## otherwise H-passivated Si(001)-2×1 surface with rebonded SB steps, reaction SiHCl3(g) → SiHCl2* + Cl* (dissociative adsorption) at two neighbouring rebonded atoms at a step's foot (bare Si and bare Si), surface supercell of 4.73 nm²
transition-state theory on rev-vdW-DF2//r2SCAN+rVV10 results
remark: r2SCAN+rVV10 missed its lab check on barriers; a barrierless path may exist; a lower path may exist
log10 of the rate of crossing the barrier in s⁻¹ (from the gas at 1 Torr, per free site, 400 °C): 3.3
log10 of the rate of crossing the barrier in s⁻¹ (from the gas at 1 Torr, per free site, 600 °C): 3.1
log10 of the rate of crossing the barrier in s⁻¹ (from the gas at 1 Torr, per free site, 800 °C): 3.0
log10 of the rate of crossing the barrier in s⁻¹ (from the gas at 1 Torr, per free site, 1000 °C): 2.9
log10 of the rate constant of crossing the barrier in s⁻¹ (from the adsorbed state, 400 °C): 11.5
log10 of the rate constant of crossing the barrier in s⁻¹ (from the adsorbed state, 600 °C): 11.8